Computed values

Calculations on tetragonal GaScAg₂S₄ (I4̄) with r²SCAN yield an elastic constant (C16) of 0.0 GPa. Calculations on monoclinic W₂AgO₂F₉ (P2/c) with r2SCAN+rVV10 yield an elastic constant (C46) of -1.5 GPa. Calculations on monoclinic Nb₂YO₆ (C2/m) with r²SCAN yield an elastic constant (C46) of 8.7 GPa. With r²SCAN, we obtain for orthorhombic PtPb₂O₄ (Pbam) an elastic constant (C44) of 20.0 GPa, an elastic constant (C55) of 21.8 GPa and an elastic constant (C66) of 35.1 GPa. With r2SCAN+rVV10, we obtain for monoclinic ZrMnSe₄ (C2/m) an elastic constant (C11) of 34.2 GPa, an elastic constant (C12) of 21.6 GPa, an elastic constant (C13) of 24.6 GPa, an elastic constant (C22) of 108 GPa, an elastic constant (C23) of 16.8 GPa and an elastic constant (C33) of 76.9 GPa. With r²SCAN, we obtain for Cs2Cu3ZrF12 (R-3m) an elastic constant (C11) of 81.6 GPa, an elastic constant (C12) of 31.2 GPa, an elastic constant (C13) of 21.1 GPa, an elastic constant (C33) of 54.5 GPa, an elastic constant (C44) of 14.1 GPa and an elastic constant (C14) of -1.3 GPa. Calculations on monoclinic Ca₆Si₂O (P2₁/c) with r²SCAN yield an elastic constant (C11) of 83.6 GPa, an elastic constant (C12) of 21.1 GPa, an elastic constant (C13) of 26.6 GPa, an elastic constant (C22) of 48.2 GPa, an elastic constant (C23) of 13.6 GPa and an elastic constant (C33) of 86.0 GPa. Calculations on orthorhombic Zn₃MgSc (Cmcm) with r²SCAN yield an elastic constant (C44) of 57.7 GPa, an elastic constant (C55) of 43.2 GPa and an elastic constant (C66) of 31.5 GPa. Calculations on monoclinic Sn₂GaSr₂ (C2/m) with r²SCAN yield an elastic constant (C46) of -5.4 GPa. Calculations on orthorhombic VAg₅S₄F₂ (Amm2) with r²SCAN yield an elastic constant (C11) of 72.1 GPa, an elastic constant (C12) of 49.6 GPa, an elastic constant (C13) of 45.2 GPa, an elastic constant (C22) of 83.8 GPa, an elastic constant (C23) of 59.2 GPa and an elastic constant (C33) of 69.8 GPa. With r²SCAN, we obtain for La4Pd10In21 (C2/m) an elastic constant (C46) of -2.3 GPa. With r2SCAN+rVV10, we obtain for TaNi2S3 (P21/m) an elastic constant (C11) of 49.7 GPa, an elastic constant (C12) of 32.5 GPa, an elastic constant (C13) of 38.6 GPa, an elastic constant (C22) of 143 GPa, an elastic constant (C23) of 55.3 GPa and an elastic constant (C33) of 124 GPa. Calculations on trigonal MnCaTeO₆ (P3̄1c) with r2SCAN+U yield an elastic constant (C11) of 271 GPa, an elastic constant (C12) of 112 GPa, an elastic constant (C13) of 61.8 GPa, an elastic constant (C33) of 129 GPa, an elastic constant (C44) of 49.8 GPa and an elastic constant (C15) of 14.4 GPa. With r²SCAN, we obtain for Hf3ZrP4 (P3m1) an elastic constant (C11) of 228 GPa, an elastic constant (C12) of 101 GPa, an elastic constant (C13) of 106 GPa, an elastic constant (C33) of 271 GPa, an elastic constant (C44) of 135 GPa and an elastic constant (C14) of -0.1 GPa. With r²SCAN, we obtain for trigonal IrFe₈Nb₃ (P3m1) an elastic constant (C11) of 313 GPa, an elastic constant (C12) of 126 GPa, an elastic constant (C13) of 102 GPa, an elastic constant (C33) of 292 GPa, an elastic constant (C44) of 69.2 GPa and an elastic constant (C14) of -5.3 GPa. Calculations on monoclinic AlCe₂Ge₆ (C2/m) with r²SCAN yield an elastic constant (C46) of -0.6 GPa.